{"compound": "YRh4Ge2", "space_group": "Pnma", "system": "(010) surface", "method": "DFT-r2SCAN", "vacuum work function [eV]": 4.17}
{"compound": "SnZnLi₂Se₄", "space_group": "Pc", "method": "Boltzmann equation in r2SCAN+rVV10", "coherence fraction κ_C/(κ_P + κ_C) at room temperature from r2SCAN BTE calculations [%]": 2.10, "ratio of κ_L in the most conductive direction to that in the least conductive at room temperature (Boltzmann transport, r²SCAN)": 1.24, "r2SCAN BTE phonon thermal conductivity κ_ph in the direction of poorest heat conduction at room temperature [W/(m K)]": 4.29, "mode-averaged phonon linewidth normalized by frequency at room temperature in r2SCAN with van der Waals corrections [%]": 1.3, "BTE-calculated mean phonon thermal conductivity κ_ph at room temperature using the r²SCAN functional [W/(m K)]": 4.73}
{"compound": "ZnCa₃Te₄", "space_group": "P4̄3m", "method": "r2SCAN+rVV10", "static dielectric constant ε_0": 7.3}
{"compound": "Sc₅GeTe₅", "space_group": "C2/m", "method": "DFT-r2SCAN", "plasma energy (minimum over polarisation directions) [eV]": 2.28, "ratio of the two largest principal plasma energies (smaller/larger)": 0.88, "solar absorptance of a flat surface [%]": 63, "visible light transmission (VLT) at 10 nm film thickness [%]": 35, "−Re(ε)/Im(ε) at a wavelength of 633 nm": 0.00, "reflectance at 633 nm [%]": 37}
{"compound": "wolframite-type scandium tantalate(010) surface", "space_group": "P2/c", "method": "DFT-r2SCAN", "E_vac − E_VBM [eV]": 7.29}
{"compound": "Fe3Pd5", "space_group": "Cmmm", "system": "(111) surface", "method": "DFT-r2SCAN", "vacuum work function [eV]": 4.44}
{"compound": "ZnHgSeS", "space_group": "R3m", "method": "r2SCAN+rVV10", "calculated energy gap [eV]": 0.61}
{"compound": "Al₂Na₂Te₃S", "space_group": "P1", "method": "r2SCAN+rVV10", "E_form [eV per atom]": -0.94}